formula	symmetry	case	theory	remark	result
decomposition step of surface-bound cyclic CCCH₂CH₂CCHCH₂CH₂ to cyclic CCCH₂CH₂CCCH₂CH₂ plus adsorbed H on Ir(211)	-	-	RPBE//rev-vdW-DF2	not checked against measurements	ΔE_rxn (species adsorbed separately) 0.68 eV
reaction Cu(hfac)2(g) + 2 [AlCl3]2(g) + 4 H2(g) → CuAl2(s) + 2 Al(hfac)Cl2(g) + 8 HCl(g)	-	hfac: hexafluoroacetylacetonate	optB88-vdW//rev-vdW-DF2	this method missed its lab check, putting depositions too far uphill	electronic energy of reaction 5.76 eV; Gibbs free energy of reaction at 200 °C and 1 bar partial pressure of each gas 3.54 eV; Gibbs free energy of reaction at 300 °C and 1 bar partial pressure of each gas 3.09 eV; Gibbs free energy of reaction at 400 °C and 1 bar partial pressure of each gas 2.64 eV
Cs3Cu8Se6	C2/m	r2SCAN structure, axes b < c < a	HSE06 + Boltzmann transport with a constant mean free path	the same calculation in r2SCAN missed its lab check; the mean Hall coefficient's sign depends on the scattering that is assumed; so anisotropic that a polycrystal's value can lie far from the mean	directional mean of the ordinary Hall coefficient for ωcτ ≪ 1 at 295 K (RH < 0 for electrons) 1.68 ×10⁻¹⁰ m³/C
reaction Co(Cp)* → Co* + (Cp)* on Al/Co-terminated CoAl(110)	-	-	harmonic transition-state theory on rev-vdW-DF2	this method missed its lab check on barriers; a much lower path may exist; DFT didn't follow the whole path	log₁₀ of the forward rate constant kf (s⁻¹) at 200 °C -1.1; log₁₀ of the forward rate constant kf (s⁻¹) at 300 °C 1.3; log₁₀ of the forward rate constant kf (s⁻¹) at 400 °C 2.9
low-density amorphous InGaZnO₄ (5.24 g/cm³)	-	O atom (bonded to 1 In, 1 Ga and 1 Zn; 3.42 Å from the defect) at an O vacancy holding one H (charge +1; as H on metal; the missing O was bonded to 2 Ga and 1 Zn; nearest metals Ga at 1.8 Å, Ga at 1.9 Å, Zn at 2.6 Å, Zn at 3.0 Å and Zn at 3.2 Å)	r2SCAN	not checked against measurements; a learned potential made the glass; without the cell's charged background, about 0.2 eV higher per unit of positive charge; with the core hole its sign may differ	initial-state ΔBE(O 1s) vs. the O mean in the defect-free film -0.05 eV; initial-state oxygen 1s core-electron binding energy minus that of the same atom without the defect 0.04 eV
a-InGaZnO (In:Ga:Zn = 1:1:4)	-	O atom (bonded to 1 In and 3 Zn; 3.66 Å from the defect) at an O vacancy (charge 0; the missing O was bonded to 4 Zn; nearest metals Zn at 1.7 Å, Zn at 1.8 Å, Zn at 2.0 Å, Zn at 2.1 Å and Zn at 2.8 Å)	r2SCAN	such values missed their lab check; a learned potential made the glass; the sign means little, as η is near 1	¹⁷O C_Q -1.85 MHz; asymmetry parameter η of the electric field gradient tensor 0.92
reaction Rh(EtCp)(cod)(g) + 9/4 CH3OH(g) → Rh(s) + 15/2 C2H4(g) + 9/4 CO(g)	-	cod: 1,5-cyclooctadiene	ωB97M-V with measured sublimation enthalpies	this method missed its lab check	reaction enthalpy at 298 K 4.40 eV
a-SiO₂ film with W(110) top and bottom electrodes and 1.8 × 10¹⁴ extra O atoms/cm²	-	at interface 1	PBEsol	one small model of the interface; the same calculation in HSE06 failed its lab check	E_CBM(oxide) − EF 2.14 eV
N on O's site in amorphous In-Ga-Zn oxide (In:Ga:Zn = 3:1:1)	-	at an O site originally bonded to Zn at 2.00 Å, Zn at 2.06 Å, In at 2.12 Å, In at 2.21 Å	HISS	a learned potential made the glass; not checked against measurements, and a related check on crystals missed; a single hole may be bound too weakly; one site in one model	effective correlation energy U -0.10 eV
the gas-phase dissociative electron attachment e⁻ + n-C3F7OCF=CF2 → CF3CF2CFOCFCF2⁻ + F	-	parent molecule: perfluoro(propyl vinyl ether)	ωB97M-V//ωB97X-D3(BJ)	not checked against measurements	thermodynamic threshold energy at 0 K 2.74 eV
rutile-structured TiO₂	-	(110) film strained 25% of the way to the lattice of IrO2, space group Cmm2, the ideal rutile cell's axes a ≤ b	PBEsol	not checked against measurements; functionals disagree on whether it's polar; undoped rutile TiO2 comes out much too soft	avg. Ti polar shift ∥ a 0.000 Å; mean Ti polar displacement along the b axis 0.000 Å; average polar displacement of Ti along c 0.088 Å
NiAl intermetallic	Pm3̄m	Li diffusion by exchange with a vacancy, on the Al sublattice, in a pair with one Al vacancy	PBEsol on r²SCAN geometries	not checked against measurements; an upper bound; activation energies built on it missed their lab check	barrier to long-range 3D migration 2.11 eV; maximum saddle-point energy of the dopant-moving jumps, with the lowest dopant–vacancy pair as zero 1.69 eV
InGaZnO4 (R3m) with Al on 11.1% of the Zn sites (1.4×10²¹ cm⁻³)	-	crystal with Ga and Zn in separate layers, periodic array of neutral dopants, at the undoped r2SCAN lattice, no spin-orbit coupling	HSE06 on r²SCAN geometries	not checked against measurements	free electrons per dopant 1; calculated undoped host band gap 2.995 eV
CCCHCHCHCHCO adsorbed on the Cu(111) surface	-	-	r²SCAN+rVV10//rev-vdW-DF2	the same calculation in rev-vdW-DF2 missed its lab check	ΔEf (vs. CH₄(g), H₂O(g), H₂(g)) 11.58 eV
asymmetric 39° (2 1̄ 2)/(3 7̄ 14) interface in a bicrystal of C11b MoSi₂	-	-	r2SCAN	a lower structure may exist	largest void radius, taken to atomic centers with no atomic radius subtracted 2.61 Å
methylated amorphous SiO2 (a model of SiOCH), with 2.8 Si-CH3 and 1.4 OH per nm²	-	bis(dimethylamino)dimethylsilane adsorbed, 1.45 nm² cell	optB88-vdW//r²SCAN+rVV10	not checked against measurements; one patch of a glass that a learned potential made; the slab may have a lower form	E_ads of the molecule (negative = bound) -1.10 eV
gas-phase reaction ZrCl3(NEt2) → ZrCl2(NEt2) + Cl	-	-	ωB97M-V//PBE0-D3(BJ)	not checked against measurements	bond strength as the dissociation enthalpy at T = 298 K 489.3 kJ/mol; G(products) − G(reactants) at 298 K and 1 bar 447 kJ/mol; G(products) − G(reactants) at 500 K and 1 bar 418 kJ/mol; G(products) − G(reactants) at 700 K and 1 bar 389 kJ/mol
CO/C54-TiSi₂(001), clean surface	-	not dissociated, surface concentration 0.64E14 cm-2	r²SCAN+rVV10	the thin slab distorts; the surface is metastable, as it has a lower form	min. d(C–Ti), adsorbate C to surface Ti 2.19 Å; min. d(O–Ti), adsorbate O to surface Ti 1.96 Å; min. d(C–Si), adsorbate C to surface Si 1.90 Å; largest change in C-O bond length on adsorption 0.193 Å
the gas-phase ion-pair formation e⁻ + Sn(tBu) → Sn⁻ + tBu⁺ + e⁻	-	-	B2GP-PLYP-D3(BJ)//ωB97X-D3(BJ)	not checked against measurements	thermodynamic threshold energy at 0 K 7.42 eV
bilayer SnSe₂ in antiparallel alignment as it slides from the AbC AcB to the AbC BaC configuration	-	anion positions in capital letters, lowest atomic plane first	rev-vdW-DF2	the same calculation in r2SCAN+rVV10 missed its lab check; sensitive to the choice of valence shells	domain wall (DW) width (shear type, Frenkel-Kontorova estimate) 2.99 nm
[Pd(OH)₃(H₂O)₃]⁺ cation in water	-	S = 0 state in an octahedral environment	B3LYP-D4/C-PCM with 12 explicit outer waters	-	mean Pd–O(hydroxido) bond length 1.955 Å; mean bond length ⟨Pd–Ow⟩ 2.069 Å; average number of hydrogen bonds donated to outer-sphere water molecules 7.7; mean number of H-bonds accepted by the solute from the outer waters 5
Ge-doped layered hexagonal Al₀.₇₅Sc₀.₂₅N with charge-compensating cation vacancies (Ge on 6.25%, vacancies on 2.08% of cation sites), layers held flat	-	zero external stress, random alloy modelled by one Al₃₂Sc₁₂Ge₃N₄₈ SQS	r²SCAN+rVV10	-	N effective coordination number 4.3; mean bond distance of N to its bonded neighbours 1.986 Å
a-Ga-Zn-O (cation ratio Ga:Zn = 1:1)	-	Zn atom (bonded to 4 O; 3.05 Å from the defect) at an O vacancy holding two H (charge +2; as one H on metal and a hydroxyl; the missing O was bonded to 2 Ga and 1 Zn; nearest metals Ga at 1.7 Å, Ga at 2.1 Å, Zn at 2.2 Å, Zn at 3.3 Å and Zn at 3.5 Å)	r2SCAN	such values missed their lab check; a learned potential made the glass	⁶⁷Zn quadrupolar coupling constant C_Q 32.2 MHz; asymmetry parameter η of the electric field gradient tensor 0.87
Ru (0001), bare	-	dichlorobis(cyclopentadienyl)hafnium adsorbed on a full inhibitor layer of (dimethylamino)trimethylsilane (bound by SiMe3(NMe2) → SiC5H14N* + ½ H2; 1.9 per nm²), less one molecule per cell,, 1.57 nm² slab cell, gas phase at 10 Pa	transition-state theory on rev-vdW-DF2//r²SCAN+rVV10	not checked against measurements; with estimated vibrations	common logarithm of the fraction of sites occupied by the intact molecule at equilibrium at 250 °C, disregarding reactions -0.8
gaseous Mo(CO)2(PH3)	-	name: dicarbonyl(phosphine)molybdenum	ωB97M-V//ωB97X-D3(BJ)	-	molybdenum 5s content of the orbital containing the added electron in the relaxed negative ion 55 %; molybdenum 4d content of the orbital containing the added electron in the relaxed negative ion 8 %; carbon 2p content of the orbital containing the added electron in the relaxed negative ion 5 %; carbon 2s content of the orbital containing the added electron in the relaxed negative ion 5 %; residual weight of the relaxed anion's extra-electron orbital after projecting out the occupied free-atom shells 21 %; √⟨r²⟩ of the excess-electron orbital at the anion's equilibrium structure 2.5 Å
single gas-phase pair of neutral Ne and Na atoms	-	lowest potential curve found, separated-atom asymptote set to zero	scalar-relativistic PBE0	not checked against measurements	interaction potential at an internuclear distance of 0.8 Å 82.93 eV; interaction potential at an internuclear distance of 0.9 Å 56.12 eV; interaction potential at an internuclear distance of 1 Å 34.90 eV; interaction potential at an internuclear distance of 1.1 Å 21.40 eV; interaction potential at an internuclear distance of 1.2 Å 13.13 eV; interaction potential at an internuclear distance of 1.3 Å 8.093 eV
bare W(110)	-	CF3C2H4SH adsorbed, 1.13 nm² cell	r²SCAN+rVV10	-	E_ads of the molecule (negative = bound) -2.01 eV
Nb	Im3̄m	Au_Nb at the (112) CTB, with an in-plane translation away from the ideal structure	r2SCAN	not checked against measurements	ΔE_seg (site adjacent to the fault plane, nearest position, negative = segregation favored) -0.007 eV
one Au atom on free-standing monolayer 1T-PtSe2 with one Pt vacancy	-	at the transition state for passing through	r²SCAN+rVV10	the spin state depends on the k-mesh	Hirshfeld moment on Au 0.17 μ_B; total spin magnetic moment 1 μ_B
silicon (100) surface (2×1) whose dimers each carry one hydrogen atom and one OH group, with all the groups on the same side of the row	-	N atom (in C2H6N; bonded to 2 C, and to Si of the surface) of reacted Sn(NMe2)4 (split into C6H19N3Sn (with H from the slab, on Si) and C2H6N (on Si)), adsorption density 0.85 nm⁻²	r²SCAN+rVV10	other products may be lower	length of the N–C bond 1.46 Å; d(N–Si_surf) 1.75 Å; height relative to the topmost heavy atom of the surface before adsorption 0.2 Å
gas-phase dissociative ionization e⁻ + SiHMeCl2 → SiHCl2⁺ + CH3 + 2 e⁻	-	-	PBE0-D3(BJ)//ωB97X-D3(BJ)	not checked against measurements	thermodynamic threshold energy at 0 K 11.71 eV
Σ11 (113)[1-10] symmetric tilt grain boundary in L12 Al3Sc	-	-	r²SCAN + Landauer transport	this method missed its lab check on pure metals' clean boundaries	RA 1.74 fΩ m²; mean electron reflectivity 49.9 %; conductance per area from the Landauer formula 0.2866 ×10¹⁵ S/m²